Calculated properties

1T-TiS2 in P-3m1, +2% uniaxial strain along [0001] | sX-LDA | theoretical minimum direct band gap 1.085 eV
W₄S₆TeSe in Pm | r2SCAN+D3(BJ) | theoretical minimum direct band gap 1.234 eV
SeO₂ in C2/c | revTPSS | theoretical minimum direct band gap 3.521 eV
Cs₂SrClI₃ in Immm, in the unit cell of Cs₂CaClI₃ | DFT (LDA) | theoretical minimum direct band gap 3.760 eV
NaClF in I4/mmm, +1.6% biaxial strain in the (110) plane, other dimensions held | PBEsol+D3(BJ) | theoretical minimum direct band gap 2.006 eV
fcc Ar in Fm3̄m, 6 GPa | DD-r2SCANH | theoretical minimum direct band gap 14.26 eV [expt.: Ar (solid, Fm-3m) at ambient pressure: band gap = 14.3 eV (solid, not at room temperature)]
YNbIr2Sb2 in Pmn21 | DFT (LDA) | theoretical minimum direct band gap 1.019 eV
Ba2TiSnO6 in Pmm2 | LDA+U (remark: doubtful) | theoretical minimum direct band gap 2.401 eV
AgCN in R3m, (112̄0)-plane biaxial strain: +1%, cell clamped out of plane | mTASK | theoretical minimum direct band gap 5.427 eV
In3Al2P3As2 in R3m, -3.6% biaxial strain in the (0001) plane | PBEsol0 | theoretical minimum direct band gap 1.922 eV
h-WO₃ in P6/mmm, under +3.38% shear between [11̄00] and [0001] | hybrid DFT (HSE06) | theoretical minimum direct band gap 2.501 eV | total energy per atom referenced to zero strain 3.572 meV atom⁻¹ | tangential stress 2.270 GPa [expt.: unstrained WO3 (P21/c): smallest direct gap = 3.5 eV (direct optical gap, photoelectrochemical)]
InTaO4 in Cmcm | hybrid DFT (HSE06) | theoretical minimum direct band gap 5.024 eV | harmonic average of the effective mass of holes over crystal directions 1.384 m_0